First-principles data

We ran HSE06 hybrid DFT on the point defect S_N (next to 4 Hf, 1 Mo and 1 Ti) in Hf2TiMoN2 (Amm2) (1 in every 8 substituted) and found that its density of states within about 0.4 eV of the Fermi level is 0.401 states/eV per atom.
We ran r2SCAN meta-GGA on the (100) HfZr2Cr2N5 surface (C2/m) (10.4 Å thick) (remark: doubtful) and found that its work function is 3.1 eV.
When IrIn2 (Fm-3m) is calculated with PET-OMat-S (machine-learned potential), the bulk modulus is 101 GPa.
When CdIn7P4As3Sb (P1) (two solute atoms near each other) is calculated with MACE-MPA-0 (machine-learned potential) (remark: doubtful: the cells may differ in a second way, such as a distortion that only some of them made, so their differences needn't come from the stated change), the interaction energy of the pair (negative for attraction) is 0.327 eV.
When the (11-20) SrCuGe surface (P-6m2) (8.3 Å thick) is calculated with r2SCAN+D3(BJ)+SOC (remark: doubtful: it includes the strain energy of another functional's geometry), the surface energy is 1.2 J/m2.
When Ba2ZnSi3 (Fmmm) is calculated with DFT (PBEsol), the density of states within about 0.4 eV of the Fermi level is 0.434 states/eV per atom.
When a (010) film of VNi2Ge (about 8 Å thick (on the ordered crystal's own axes)) is calculated with DFT (PBEsol), the work function is 4.6 eV.
When HfW3N2 (P4mm) is calculated with DFT (PBEsol), the bulk modulus is 324 GPa.